V3YLiO8 in P3m1; PBE+U; largest spin moment on one atom: 1.030 μB
Suzuki-type MnNa6Cl8, uniaxial strain ∥ [110]: -1.5%; DFT-PBEsol; largest spin moment on one atom: 4.335 μB; energy relative to the unstrained cell: 0.510 meV/atom; uniaxial stress, positive in tension: -0.475 GPa